DFT results

DD-PBE0 on HSE06 geometries gives a substitutional Cu impurity at the Si site in 4H-carborundum in P6_3mc, hexagonal (4H polytype, charge state -1, S = 1, at the hexagonal Si site, approximately C_3v symmetry) (remark: not fully relaxed) a net spin on all the C atoms of 1.29 electrons, a net spin on all the Cu atoms of 0.57 electrons and a net spin on all the Si atoms of 0.14 electrons. HSE predicts that F on C's site in C in Fd-3m (charge -2, spin 1/2, about Cs symmetry) has a net spin on all the C atoms of 0.93 electrons and a net spin on all the F atoms of 0.07 electrons. DD-PBE0 on HSE06 geometries gives a substitutional C impurity at the O site in zinc monoxide (ZnO) (q = -1, S = 1/2, approximately C1 symmetry) a net spin on all the C atoms of 0.62 electrons, a net spin on all the O atoms of 0.15 electrons and a net spin on all the Zn atoms of 0.22 electrons. DD-PBE0 on HSE06 geometries gives a substitutional C impurity at the Si site paired with a substitutional P impurity at the Si site in β-trisilicon tetranitride in P6_3/m, hexagonal (q = 0, S = 1/2, approximately C1 symmetry) a net spin on all the C atoms of 0.65 electrons, a net spin on all the N atoms of 0.20 electrons, a net spin on all the P atoms of 0.01 electrons and a net spin on all the Si atoms of 0.14 electrons.